{"compound": "4H-SiC", "system": "Si_C-Cl_C associate, 4H polytype, charge +2, spin 1/2, on the hexagonal site of C and the quasi-cubic site of C, about Cs symmetry, nucleus: Si with 3 C at 1.84 Å, 1 Cl at 2.54 Å and 3 Si at 2.62 to 2.64 Å, with the most spin", "method": "DD-PBE0 on HSE06 geometries", "net spin on the atom (in its Voronoi cell) [electrons]": 0.316}
{"compound": "substitutional chlorine impurity (Cl_O) in amorphous Ga2O3", "method": "DD-PBE0", "remark": "a learned potential made the glass; not checked against measurements", "standard deviation over sites of the Fermi level, counted upwards from the conduction band minimum, at which the ion takes two electrons and parts into a neutral O vacancy and a distant ion (charge +1) [eV]": 0.16}
{"compound": "non-crystalline In-Zn oxide of metal composition In:Zn = 2:1", "system": "In atom (bonded to 5 O at 2.07 to 2.50 Å), quenched structure 7, no defects", "method": "LAK on r²SCAN geometries", "remark": "such values missed their lab check, which had only other elements; a learned potential made the glass", "quadrupole coupling C_Q of ¹¹⁵In [MHz]": 195}
{"compound": "GaF3(01-12) surface at a six-coordinate site", "system": "reaction Ga* + 3 F* + 3 HCOOH(g) → Ga vacancy + Ga(HCOO)3(g) + 3 HF(g) at a top Ga atom (originally bonded to 6 F), 2.01 nm^2 surface supercell", "method": "ωB97M-V//r²SCAN+rVV10", "remark": "r2SCAN+rVV10 missed its lab check on which materials etch", "overall reaction energy per atom removed [eV]": 3.74}
{"compound": "non-crystalline Ga-Zn oxide of metal composition Ga:Zn = 1:1", "system": "O atom (bonded to 2 Ga and 1 Zn; to 2 Ga and 2 Zn without the defect; 3.43 Å from the defect) at an O vacancy (charge +2; the missing O was bonded to 2 Ga and 1 Zn; nearest metals Zn at 2.1 Å, Ga at 2.1 Å, Ga at 2.5 Å, Ga at 3.1 Å and Ga at 3.7 Å)", "method": "LAK on r²SCAN geometries", "remark": "such values missed their lab check; a learned potential made the glass; includes a lasting rearrangement of the glass; the sign means little, as η is near 1", "quadrupole coupling C_Q of ¹⁷O [MHz]": 3.59}
{"compound": "the reaction cyclo[CCHCH(O)CHCH]* + O* → cyclo[CCCHCH(O)CH]* + OH* on Rh(100)", "method": "harmonic transition-state theory on RPBE//rev-vdW-DF2", "log10 of the forward rate constant in s⁻¹ (200 °C, per site at unit coverages)": 0.8, "log10 of the forward rate constant in s⁻¹ (300 °C, per site at unit coverages)": 2.9, "log10 of the forward rate constant in s⁻¹ (400 °C, per site at unit coverages)": 4.3, "log10 of the backward rate constant in s⁻¹ (300 °C, per site at unit coverages)": 3.2}
{"compound": "elementary reaction ZrCl4(ads) + SiI3(ads) → ZrCl3(ads) + SiClI3(ads) on the Si-terminated (021) surface of ZrSi2 in the c < a < b setting", "method": "RPBE//rev-vdW-DF2", "remark": "close to its periodic image, so may depend on the cell's size; only an estimate, as no saddle converged; further bonds break past the saddle", "activation barrier from the separately adsorbed reactants [eV]": 1.00}
{"compound": "single Co atom adsorbed on a pseudomorphic Ag bilayer on Mo(110)", "method": "RPBE", "remark": "not checked against measurements; a lower site may have been missed; probably depends on the cell's size; the added element's arrangement is assumed", "hopping diffusion barrier in the easiest direction [eV]": 0.191}
{"compound": "CuI* → Cu* + I* on Al-terminated θ-CuAl2(001) with 15.7 Al/nm² preadsorbed", "system": "cell cross-section 1.46 nm^2", "method": "RPBE//rev-vdW-DF2", "remark": "this method puts whole depositions too far uphill; the surface itself rearranges; it may split as it lands; an adsorbed state may be short-lived", "reaction energy (each species adsorbed separately) [eV]": -0.17}
{"compound": "acid hydrolysis of the Si–N bond in the silicon nitride cluster model SiF3-NHSi(NH2)3 by H3O⁺ in aqueous solution", "system": "extra explicit waters: 3, etchant: 1 M, mechanism: associative", "method": "r²SCAN-D4/SMD//B3LYP-D4", "remark": "this method missed its lab check", "Gibbs energy of the fourth transition state relative to the separated reactants (Si-N breaks, 25 °C) [kJ/mol]": -31.5, "Gibbs energy of the product complex relative to the separated reactants (25 °C) [kJ/mol]": -70.9}
{"compound": "zinc-blende Si0.5Ge0.5", "system": "interstitial vanadium, an ordered alloy, charge +1, spin 2, about Td symmetry, nucleus: Ge with 4 Si at 2.38 to 2.40 Å, 4.89 Å from the atom with the most spin, mean of 4 alike", "method": "HSE06", "remark": "the ground state is unsure; a mean over unlike nuclei or directions; the isotropic part lacks core polarization", "principal ⁷³Ge hyperfine value (smallest in size) [MHz]": -3.05, "principal ⁷³Ge hyperfine value (middle in size) [MHz]": -3.05, "principal ⁷³Ge hyperfine value (largest in size) [MHz]": -3.37}
{"compound": "O diffusion into the Pd(111) surface", "system": "6 O adatoms per cell (10.1 per nm²), the least tightly bound one going from its lowest-energy adsorbed state to its lowest-energy absorbed state up to 2.15 Å deep, the rest staying on the surface", "method": "BEEF-vdW on rescaled rev-vdW-DF2 geometries", "remark": "not checked against measurements; the highest saddle may be that of a move along the surface; the saddle leads to a state with another adatom moved", "overall barrier (without zero-point energy) [eV]": 0.55}
{"compound": "Mo(CH2CHCH2)4 + SiH2Cl2 → Mo(CH2CHCH2)3Cl + SiH2ClCH2CHCH2 (gas-phase ligand exchange)", "method": "ωB97M-V//ωB97X-D3(BJ)", "remark": "not checked against measurements", "reaction enthalpy at 298 K [kJ/mol]": 19.9, "Gibbs energy of reaction at 100 °C and 1 bar [kJ/mol]": -4.2, "Gibbs energy of reaction at 200 °C and 1 bar [kJ/mol]": -9.6, "Gibbs energy of reaction at 300 °C and 1 bar [kJ/mol]": -14.9, "Gibbs energy of reaction at 400 °C and 1 bar [kJ/mol]": -20.0}
{"compound": "[Hf(C9H6NO)(OH)(H2O)5]²⁺(aq)", "system": "dodecahedral, singlet, ligand bound by 1 phenolic O and 1 ring N; ligand, in any protonation state: 8-hydroxyquinolinate", "method": "B3LYP-D4/C-PCM with no outer waters", "highest harmonic wavenumber [cm-1]": 3834}
{"compound": "ScF3(100) slab at its fivefold-coordinated site", "system": "ligand transfer F* + SiCl(CH3)3 → Cl* + SiF(CH3)3, which hands Cl to a top Sc atom (originally bonded to 5 F), 1.62 nm^2 surface supercell", "method": "rev-vdW-DF2//r²SCAN+rVV10", "remark": "r2SCAN+rVV10 missed its lab check on barriers", "activation barrier (from the adsorbed state) [eV]": 0.81, "transition-state energy (relative to the separated reactants) [eV]": -0.08, "reverse barrier (from the adsorbed products) [eV]": 0.85}
{"compound": "MoS2", "system": "recoiling S atom, 2H polytype, bonded to 3 Mo, 150-atom cell at 0 K, at r2SCAN+rVV10's lattice, kicked along [0.8 -1 0.2 -0.14], 60° from pointing at a bonded neighbour, on a line that passes 1.4 Å from the S atom 2.8 Å ahead, one trajectory after a recoil of 13.1 eV", "method": "r²SCAN molecular dynamics", "kinetic energy of the struck atom (at 39.86 fs) [eV]": 4.52, "kinetic energy of the struck atom (at 58.88 fs) [eV]": 2.30, "kinetic energy of the struck atom (at 89.54 fs) [eV]": 0.45, "kinetic energy of the struck atom (at 132.98 fs) [eV]": 0.99, "kinetic energy of the struck atom (at 198.81 fs) [eV]": 0.23, "kinetic energy of the struck atom (at 294.36 fs) [eV]": 0.11}
{"compound": "ZnO", "system": "Sn_Zn-Ag_Zn associate, charge +2, spin 1/2, about C1 symmetry, nucleus: Zn with 4 O at 1.96 to 1.98 Å, 3.47 Å from the atom with the most spin", "method": "PBEsol on HSE06 geometries", "remark": "the sign means little, as η is near 1", "quadrupole coupling eQVzz/h of ⁶⁷Zn [MHz]": 1.46}
{"compound": "Ba,W-codoped polar orthorhombic ZrO2 (Pca2₁) with 3.12% Ba and 3.12% W on the cation sites", "system": "zero external stress, one special quasi-random Zr30BaWO64 cell, domain-wall-free switching with interchange of the spacer and polar layers", "method": "r²SCAN", "remark": "the same calculation in r2SCAN+rVV10 missed its lab check; real films switch at far lower fields", "intrinsic coercive field from the path's steepest slope (forward) [MV/cm]": 6.0, "intrinsic coercive field from the path's steepest slope (backward) [MV/cm]": 6.4}
{"compound": "non-crystalline In-Ga oxide of metal composition In:Ga = 3:1", "system": "O atom (bonded to 2 In and 2 Ga; to 1 In and 2 Ga without the defect; 2.97 Å from the defect) at an O vacancy (charge 0; the missing O was bonded to 3 In and 1 Ga; nearest metals Ga at 1.6 Å, In at 2.0 Å, In at 2.3 Å, In at 2.7 Å and Ga at 3.4 Å)", "method": "LAK on r²SCAN geometries", "remark": "such values missed their lab check; a learned potential made the glass; it may ionize in a larger cell", "quadrupole coupling C_Q of ¹⁷O [MHz]": 4.38}
{"compound": "a single Mn adatom on Ir(111) under 3% of biaxial compression", "method": "transition-state theory on PBEsol with r²SCAN+rVV10's prefactor", "remark": "not checked against measurements; only a scale, as the barrier is under 3 kT", "rate per path of hopping in the easiest direction (400 °C) [s⁻¹]": 1.2e+11}
{"compound": "intermediate of the gas-phase ligand exchange MnCp2 + AlCl3 → MnCpCl + AlCpCl2", "system": "sextet, with both the old and the new bonds", "method": "PW6B95-D3(BJ)//ωB97X-D3(BJ)", "remark": "not checked against measurements; a ground state's spin is unsure", "enthalpy at 298 K relative to the separated reactants [kJ/mol]": -124.8}
{"compound": "A-La2O3", "system": "Al_i center", "method": "DD-RSH-CAM", "remark": "this charge state isn't settled", "distance from the Al atom to its nearest neighbour, O (charge 0) [Å]": 1.79, "distance from the Al atom to its nearest neighbour, O (charge -1) [Å]": 1.78}
{"compound": "HfO2", "space_group": "Pca21", "system": "F_O-F_O associate, charge +1, spin 1/2, on the O site with 3 Hf at a mean 2.10 Å and the O site with 3 Hf at a mean 2.10 Å, about C1 symmetry, nucleus: F with 3 Hf at 2.17 to 2.34 Å, part of the defect, 2.17 Å from the atom with the most spin", "method": "HSE06", "remark": "this charge is never the stable one; the electron may be partly the host's own", "net spin on the atom (in its Voronoi cell) [electrons]": 0.008}
{"compound": "initially bare Co(0001), after adsorbing 14.3 H per nm²", "system": "0.63 nm² cell", "method": "r²SCAN+rVV10", "remark": "from a provisional projection", "mean ICOHP of the intact back bonds to Co before the modification (surface Co bonded to 2 H of the added atoms) [eV]": -1.26, "mean ICOHP of the intact back bonds to Co after the modification (surface Co bonded to 2 H of the added atoms) [eV]": -1.11}